Computed values

a learned potential, on a structure that it relaxed and DFT didn't predicts that hexagonal Sc2Hf4Al3 in P63/mcm (partner: MgO(001), face: (1 0 0)) has a work of adhesion Wad with MgO(001) from a machine-learning potential (structure relaxed with that potential, not DFT) of 0.72 J m⁻², a Wad/W_coh with MgO(001) (MLIP energies and geometry, not DFT-relaxed) of 0.20 and an excess energy per unit area of the interface with MgO(001) by a machine-learned force field (MLFF-relaxed, not DFT-relaxed) of 2.22 J m⁻².
a learned potential, on a structure that it relaxed and DFT didn't gives tetragonal Hf6ZnAl2 in I4/mmm (partner: MgO(001)) a work of adhesion Wad with MgO(001) from a machine-learning potential (structure relaxed with that potential, not DFT) of 0.54 J m⁻².